Simulation summary

1. m-ZrO2 (101) slab in vacuum (P21/c, 8 cation layers), with 2 H2O taken up on each face per 42 Å² cell: PBEsol on r2SCAN+rVV10 geometries (remark: not checked against measurements; sensitive to the arrangement of H) size of the vacuum-level shift from one face to the other 0.00 eV